Computed values

Formula; Space group; Functional; Calculated energy band gap [eV]
rhombohedral InAlSb2; R3m; optPBE-vdW; 0.00